Computed values

* V2W [P-3m1]: PET-MAD-S 1.6 (machine-learned potential) lowest optical-branch frequency at the BZ center (negative for an imaginary mode) 180.5 1/cm
* AlGa₂InSb₄ [P4̄2m, tetragonal], +2% equibiaxial strain in (001): r2SCAN meta-GGA lowest optical-branch frequency at the BZ center (negative for an imaginary mode) 50.25 1/cm
* Sn₃Pb₃S₂Se₄ [P3̄m1, trigonal]: DFT (PBEsol) lowest optical-branch frequency at the BZ center (negative for an imaginary mode) 31.59 1/cm
* Mg₃RbCs₂H₉ [R3̄m, rhombohedral]: SevenNet-0 (machine-learned potential) lowest optical-branch frequency at the BZ center (negative for an imaginary mode) 50.67 1/cm
* L12 TiCo3 [Pm-3m], -2.4% biaxial strain in the (110) plane: PET-OMat-S (machine-learned potential) lowest optical-branch frequency at the BZ center (negative for an imaginary mode) 186.6 1/cm
* Pd3Cd [Pm-3m]: DFT (PBEsol) lowest optical-branch frequency at the BZ center (negative for an imaginary mode) 135.8 1/cm
* Ge₄S₂SeTe [Cm, monoclinic], P = 0.5 GPa: MACE-MPA-0 (machine-learned potential) lowest optical-branch frequency at the BZ center (negative for an imaginary mode) 58.33 1/cm
* PdFeSc₂ [P4/mmm, tetragonal]: MACE-MPA-0 (machine-learned potential) lowest optical-branch frequency at the BZ center (negative for an imaginary mode) 117.5 1/cm
* BeCd2ZnTe4 [R3m], +2% biaxial strain in the (0001) plane: HSE06 hybrid DFT lowest optical-branch frequency at the BZ center (negative for an imaginary mode) 28.52 1/cm
* GaAgSc [P6̄m2, hexagonal]: HISS lowest optical-branch frequency at the BZ center (negative for an imaginary mode) 96.46 1/cm
* ordered Sr₀.₈Ca₀.₂S [I4/mmm, tetragonal]: DFT (PBEsol) lowest optical-branch frequency at the BZ center (negative for an imaginary mode) 53.72 1/cm, average high-frequency dielectric constant 4.917, static refractive index n(0) averaged over directions 2.217, birefringence n_∥ − n_⊥ relative to the optic axis 0.001
* Ag₃Cu₅ [Amm2, orthorhombic]: DFT (PBEsol) lowest optical-branch frequency at the BZ center (negative for an imaginary mode) 58.22 1/cm
* NbVC [P4/nmm]: PET-MAD-S 1.6 (machine-learned potential) lowest optical-branch frequency at the BZ center (negative for an imaginary mode) 169.8 1/cm
* La3Zn2Ga [P4/mmm], +0.75% biaxial strain in the (100) plane: DFT (PBEsol) lowest optical-branch frequency at the BZ center (negative for an imaginary mode) 60.61 1/cm
* Ga₆P₄AsSb [P3m1, trigonal]: DFT (PBEsol) lowest optical-branch frequency at the BZ center (negative for an imaginary mode) 35.49 1/cm, lattice thermal conductivity at 300 K, averaged over x, y and z 18.16 W/m·K, in-plane (⊥ c) lattice thermal conductivity at 300 K 22.87 W/m·K, direction-averaged lattice contribution to the thermal conductivity at 300 K with every element isotopically pure 18.70 W/m·K
* ZnP2 [I4122]: PET-OMAD-S (machine-learned potential) lowest optical-branch frequency at the BZ center (negative for an imaginary mode) 94.46 1/cm
* Zn₂BeTe₃ [Imm2, orthorhombic]: BLYP+U lowest optical-branch frequency at the BZ center (negative for an imaginary mode) 58.05 1/cm, average high-frequency dielectric constant 8.408, static refractive index n(0) averaged over directions 2.900
* Fe₂Sb₂O₇ [C2/m, monoclinic]: PET-OMat-S (machine-learned potential) (remark: not the ground state; doubtful: it relaxed to a cell whose proportions differ from the given one's by over 8%) lowest optical-branch frequency at the BZ center (negative for an imaginary mode) 34.87 1/cm
* InBiS₃ [Cmc2₁, orthorhombic]: PET-OMat-S+D3(BJ) (machine-learned potential) lowest optical-branch frequency at the BZ center (negative for an imaginary mode) 25.16 1/cm
* Na₃H₂At [I4/mmm, tetragonal]: r2SCAN meta-GGA lowest optical-branch frequency at the BZ center (negative for an imaginary mode) 57.19 1/cm, average high-frequency dielectric constant 3.415, static refractive index n(0) averaged over directions 1.848, birefringence n_∥ − n_⊥ relative to the optic axis 0.009
* Ag2CuAl3 [P-3m1]: DFT (PBEsol) lowest optical-branch frequency at the BZ center (negative for an imaginary mode) 43.54 1/cm
* MoSi2-type Ti2Pd [I4/mmm]: EAM (force field) lowest optical-branch frequency at the BZ center (negative for an imaginary mode) 184.4 1/cm
* B5N2P2As [R3m]: DFT (PBEsol) lowest optical-branch frequency at the BZ center (negative for an imaginary mode) 132.4 1/cm
* Mg₃N₂ [P6₃/mmc, hexagonal], -1.5% equibiaxial strain in (0001): SevenNet-0 (machine-learned potential) lowest optical-branch frequency at the BZ center (negative for an imaginary mode) 121.6 1/cm
* 3R-ScCuO₂: DFT (PBEsol) lowest optical-branch frequency at the BZ center (negative for an imaginary mode) -195.0 1/cm
* Zn₂Be₂Se₃S [Cm, monoclinic]: DFT (PBEsol) lowest optical-branch frequency at the BZ center (negative for an imaginary mode) 62.67 1/cm, average high-frequency dielectric constant 6.487, static refractive index n(0) averaged over directions 2.547
* GeS₂ [Ibam, orthorhombic], using the SiS₂ cell parameters: rVV10 lowest optical-branch frequency at the BZ center (negative for an imaginary mode) 81.28 1/cm
* CuYP [P6̄2m, hexagonal]: DFT (PBEsol) lowest optical-branch frequency at the BZ center (negative for an imaginary mode) -76.93 1/cm
* InSn [P4/mmm], at 4 GPa: DFT (PBEsol) lowest optical-branch frequency at the BZ center (negative for an imaginary mode) 32.19 1/cm
* Zr2Sn2PtS10 [P-3m1]: r²SCAN+rVV10 lowest optical-branch frequency at the BZ center (negative for an imaginary mode) 15.53 1/cm
* Zn₂Ge [Fm3̄m, cubic]: WC lowest optical-branch frequency at the BZ center (negative for an imaginary mode) 160.6 1/cm
* FeVNb [Imma, orthorhombic]: HSEsol lowest optical-branch frequency at the BZ center (negative for an imaginary mode) 84.37 1/cm